1. InGaNAs(11-20) surface (space group P3m1), slab thickness = 7.4 Å: RPBE+D3 (remark: doubtful: it includes the strain energy of another functional's geometry) specific surface energy 0.10 J m-2
2. NaSbTe2(11-20) surface (space group R-3m), slab thickness = 10.9 Å: MS2 conduction band minimum below the vacuum level 3.97 eV
3. ordered In0.5Ga0.5P (space group Pmn21), biaxially strained by -2.25% in the (001) plane: PBE lattice constant a 3.953 Å, lattice constant b 7.944 Å, lattice parameter c 5.845 Å
4. Ta2NbC3 (space group Immm), (001) surface, 19.0 Å film: PBEsol specific surface energy 3.83 J m-2
5. wulfenite (PbMoO4) (space group I41/a), (001) surface, 6.2 Å film: PBE specific surface energy 0.18 J m-2
6. Hg3B2O6 (space group R-3c), sheet, 1-layer: LDA (remark: doubtful) harmonic average of the effective mass of holes over crystal directions 7.180 m_0
7. Fe3Sn (space group Fm-3m), (110) surface, 8.4 Å film: PBEsol mean density of states in a window of roughly ±0.2 eV centred on E_F 0.918 states/eV per atom, spin polarization around the Fermi energy -49.25 %, max. atomic spin moment m_s 2.580 μB
8. Al4TeSeO2, sheet: PBEsol formation energy -1.23 eV atom⁻¹
9. scandium orthoaluminate (space group R3c), neutral O vacancy, vs. pure elements, 40 atoms/cell: r2SCAN defect formation energy 7.07 eV
10. ordered AlP0.5As0.5 (space group R3m): PBEsol lattice constant a 3.945 Å, lattice parameter c 19.33 Å, density 3.057 g/cm³, ⟨d_NN⟩ 2.395 Å, minimum distance between any two atoms 2.373 Å
11. cadmium metastannate (space group C2/m): optB88-vdW formation energy -1.52 eV atom⁻¹
12. WMoTe4 (space group Pmmn), sheet, 2 layers: r2SCAN+rVV10 valence band maximum below the vacuum level 4.92 eV
13. ordered Zn0.5Cd0.5CO3 (space group R-3), neutral C vacancy, vs. pure elements, 40 atoms/cell: MACE-MPA-0+D3(BJ) (machine-learned potential) defect formation energy 9.07 eV
14. Pt2GeSi (space group Pmc21), neutral Si-on-Ge antisite, 32-atom cell: r2SCAN mean density of states in a window of roughly ±0.4 eV centred on E_F 0.249 states/eV per atom
15. trimagnesium diphosphide(11-20) surface (space group P-3m1), slab thickness = 6.2 Å: PBEsol ⟨d_NN⟩ 2.551 Å, vertical distance between the film's topmost and bottommost nuclei 4.377 Å, minimum distance between any two atoms 2.503 Å
16. InGa2N3 (space group Cmc21): PBEsol volume per atom 12.6 Å^3/atom